r²SCAN gives Sr3B2N4(211) surface (Pm-3m, #221) a surface energy of 1.9 J/m2.
r²SCAN predicts that Ti2BN(301) surface (Pmma, #51) has a surface energy of 2.7 J/m2.
r²SCAN gives Cu3Bi2Cs3O6(0001) surface (R-3m, #166) (remark: may be polar) a surface energy of 0.3 J/m2.
r²SCAN gives the (10-11) surface of HoGa2 (P6/mmm) a surface energy of 1.1 J/m2.
r²SCAN gives the (11-1) surface of ZnTiSiO5 (Cc) a surface energy of 1.3 J/m2.
r²SCAN gives the (111) surface of BaAcSiO3N (Pnma) a surface energy of 1.1 J/m2.
r²SCAN+U+rVV10 predicts that β-V2Cu2O7(011) surface (C2/c, #15) has a surface energy of 0.7 J/m2.
r²SCAN+rVV10 gives γ-CuI(331) surface a surface energy of 0.3 J/m2.